VSnS2Se2 (Pm, monoclinic) / PBEsol+SOC / mean density of states in a window of roughly ±0.4 eV centred on EF: 0.545 states/eV per atom / highest spin magnetic moment among all atomic sites: 0.956 Bohr magnetons / largest absolute orbital contribution to an atom's magnetic moment: 0.021 Bohr magnetons
Sc4CuC2Sb (P-6m2, hexagonal) / LDA / mean density of states in a window of roughly ±0.4 eV centred on EF: 0.490 states/eV per atom
tungsten aluminum oxide WAlO4 (Cmmm, orthorhombic), Na_W, sublattice concentration 1/4 / SCAN+rVV10 / mean density of states in a window of roughly ±0.4 eV centred on EF: 0.127 states/eV per atom
magnesium boride MgB (R-3m, rhombohedral), neutral B_i, calculated in a cell of 52 atoms / HSE06 / mean density of states in a window of roughly ±0.4 eV centred on EF: 0.170 states/eV per atom
Ti5TaRu6 intermetallic (Immm, orthorhombic) / r²SCAN (remark: doubtful: the average over energy may be far from the value at the Fermi level itself, and can even change the other way) / mean density of states in a window of roughly ±0.4 eV centred on EF: 0.387 states/eV per atom
A15 Nb3Ge (Pm-3n), Mg substituting for Nb, 16.7% Mg / GGA-PBEsol / mean density of states in a window of roughly ±0.4 eV centred on EF: 0.708 states/eV per atom
AlB2-type YbB2 / r²SCAN (remark: doubtful: the average over energy may be far from the value at the Fermi level itself, and can even change the other way) / mean density of states in a window of roughly ±0.4 eV centred on EF: 3.066 states/eV per atom
Pd2Te3 (R-3), neutral Pd vacancy (8-fold site), 40-atom cell / rev-vdW-DF2 / mean density of states in a window of roughly ±0.4 eV centred on EF: 0.519 states/eV per atom
Sr4Pt3P (Pmm2), Na substituting for Sr (next to 4 P and 3 Pt), 1 in 16 / GAM / mean density of states in a window of roughly ±0.4 eV centred on EF: 0.350 states/eV per atom
La5Ga2Sn intermetallic (I4/mcm, tetragonal), neutral Ga_La (6-fold site), calculated in a cell of 32 atoms / SG4 / mean density of states in a window of roughly ±0.4 eV centred on EF: 0.997 states/eV per atom
nickel gold tin antimonide NiAuSn8Sb10 (Cmmm, orthorhombic) / HSE03 / mean density of states in a window of roughly ±0.4 eV centred on EF: 0.478 states/eV per atom
Nb6RuAu (Pm-3), neutral Ru vacancy, 32-atom cell / r²SCAN / mean density of states in a window of roughly ±0.4 eV centred on EF: 0.927 states/eV per atom
Ga2AlN2As (P3m1) / r2SCAN+D4 / mean density of states in a window of roughly ±0.4 eV centred on EF: 0.104 states/eV per atom
titanium ruthenium iridium oxide TiRuIr2O8 (Imm2, orthorhombic) / r²SCAN / mean density of states in a window of roughly ±0.4 eV centred on EF: 0.452 states/eV per atom / Voigt–Reuss–Hill shear modulus: 101.5 GPa / Young's modulus (Voigt–Reuss–Hill average): 271.5 GPa / formation energy referenced to the I41md phases of RuIrO4 and TiIrO4: 17.93 meV atom⁻¹ / VRH Poisson's ratio: 0.338 / longitudinal sound speed in the polycrystalline material: 6.913 km/s
lanthanum nickel nitride LaNiN (P42/mmc, tetragonal), Pd_Ni, 12.5% Pd doping / r2SCAN+rVV10 / mean density of states in a window of roughly ±0.4 eV centred on EF: 0.454 states/eV per atom
Ta3W2Mo3 intermetallic (R-3m, rhombohedral) / r²SCAN / mean density of states in a window of roughly ±0.4 eV centred on EF: 0.543 states/eV per atom
lanthanum manganese iridium silicide La2MnIr3Si4 (P-4m2, tetragonal) / GGA-PBEsol / mean density of states in a window of roughly ±0.4 eV centred on EF: 0.693 states/eV per atom / near-EF spin polarization: -14.33 % / highest spin magnetic moment among all atomic sites: 2.243 Bohr magnetons
antifluorite Mg2Pb, Cu_Mg, sublattice concentration 1/16 / TM / mean density of states in a window of roughly ±0.4 eV centred on EF: 0.174 states/eV per atom
Y5Ge3O (P63/mcm, hexagonal), S_O, sublattice concentration 1/4 / WC / mean density of states in a window of roughly ±0.4 eV centred on EF: 0.443 states/eV per atom
PdAl6Ge2 (P31m), neutral H interstitial, 27-atom cell / WC / mean density of states in a window of roughly ±0.4 eV centred on EF: 0.295 states/eV per atom
Mn4AlGe (Pmc21), neutral Ge-on-Mn antisite (next to 3 Al, 2 Ge and 7 Mn), 24-atom cell / LDA / mean density of states in a window of roughly ±0.4 eV centred on EF: 0.961 states/eV per atom / near-EF spin polarization: -4.26 % / net spin magnetic moment per cell: 35.59 Bohr magnetons / highest spin magnetic moment among all atomic sites: 2.784 Bohr magnetons
Mg3Y4Ru2 intermetallic (P2/m, monoclinic) / HSE06 / mean density of states in a window of roughly ±0.4 eV centred on EF: 0.606 states/eV per atom
Ti3V2CN4 (I4mm, tetragonal), neutral Va_V (next to 6 N), calculated in a cell of 50 atoms / HSE06 / mean density of states in a window of roughly ±0.4 eV centred on EF: 0.345 states/eV per atom
B8 AlAs, Cl_As, sublattice concentration 1/18 / r2SCAN+rVV10 / mean density of states in a window of roughly ±0.4 eV centred on EF: 0.124 states/eV per atom